Computed values

* La2Ni4P3 (1 0 0) (I-4m2, #119), 3.9 Å film: GGA-PBEsol work function 3.82 eV
* Rh3Sn4 (C2/m), (100) surface, 12.5 Å film: HSE work function 4.25 eV
* tricopper silicide (Cu3Si) (P6_3/mmc, #194), (0001) face, 6.1 Å film: r2SCAN+D4 (remark: doubtful) work function 4.93 eV
* Pt2Ag3 (10-11) (R-3m, #166), 9.6 Å film: r2SCAN+SOC work function 4.76 eV
* TaNbMoMn (1 1 0) (P4mm, #99), 8.8 Å film: MS0 (remark: doubtful: the cells may be in different spin or electronic states, so their differences needn't come from the stated change) work function 4.52 eV
* CaScTaIr2 (1 0 0) (I-4m2, #119), 4.3 Å film: r²SCAN work function 3.33 eV
* Mg4RhNi (P4/mmm), (110) surface, 4.4 Å film: HSEsol work function 3.73 eV
* Ti2Pd2Ag, thin (100)-oriented layer, about 15 Å thick (on the ordered crystal's own axes), with Ni for the outermost Pd: GGA-PBEsol work function 4.00 eV
* ditantalum silicide (Ta2Si) (Pnma, #62), (1 0 0) face, 6.7 Å film: GGA-PBEsol work function 3.76 eV
* NiCu (0 0 1) (I4_1/amd, #141), 5.2 Å film: r²SCAN work function 4.83 eV
* Y3Co2Sn3 (0 1 0) (C2/m, #12), 10.8 Å film: HSE12s work function 4.32 eV
* YTiIr2Al (1 0 0) (I-4m2, #119), 4.0 Å film: r²SCAN work function 3.82 eV
* Hf2ZnN, (11-20) film, about 10 Å thick (on the ordered crystal's own axes), with Mg for the outermost Zn: r²SCAN work function 3.51 eV
* Ti2Ru3Ga (1 1 0) (P4/mmm, #123), 8.6 Å film: GGA-PBEsol work function 4.65 eV
* Ta2ReS5Se (Cm, #8), nanosheet, 1 layer: HISS+SOC (remark: doubtful) work function 6.42 eV
* MnFe7 (I4/mmm), (100) surface, 9.9 Å film: BEEF-vdW work function 4.98 eV
* HfTiSi (0 1 0) (Pnma, #62), 5.5 Å film: r²SCAN work function 3.53 eV
* Au3Ag (P63/mmc), (0001) surface, 7.2 Å film: r2SCAN+rVV10 work function 5.26 eV
* MnPt2Zn8 (0 1 0) (Immm, #71), 7.0 Å film: HSE (remark: not the ground state) work function 4.28 eV
* L12 Pt3Sn (1 1 1), 9.3 Å film: r²SCAN work function 5.20 eV
* La2Cu3Al (P63/mmc), (10-10) surface, 4.8 Å film: vdW-DF3-opt1 work function 2.70 eV
* Au6Ag5Sn (0 1 0) (C2/m, #12), 4.4 Å film: vdW-DF-C09 work function 4.48 eV
* Y3Ru2Au (1 1 0) (P4/mmm, #123), 7.2 Å film: HISS work function 3.67 eV
* BaSrPt (F-43m), (110) surface, 21.0 Å film: GGA-PBEsol work function 2.52 eV
* LaPd4In2 (1 0 1) (I4/mmm, #139), 13.1 Å film: GGA-PBEsol work function 4.50 eV
* SrCu4Sn2 (1 0 1) (I4/mcm, #140), 14.0 Å film: GGA-PBEsol work function 3.90 eV
* Y3AuZn2 (1 1 0) (P4/mmm, #123), 7.5 Å film: GGA-PBEsol work function 3.57 eV
* ZrRhCuSi2 (I-4m2), (100) surface, 7.5 Å film: LDA work function 4.40 eV
* Ba2Y2Ge2O (1 0 0) (I4/mmm, #139), 11.6 Å film: r2SCAN+D3(BJ) work function 2.89 eV
* Sc2PdAu (1 1 0) (P4/mmm, #123), 4.7 Å film: HSE work function 3.47 eV
* FeCoNi, thin (001)-oriented layer, about 11 Å thick (on the ordered crystal's own axes): HISS (remark: doubtful: the cells may be in different spin or electronic states, so their differences needn't come from the stated change) work function 4.06 eV
* Hf2Nb3TiC6 (1 0 0) (C2/m, #12), 4.8 Å film: r²SCAN work function 3.55 eV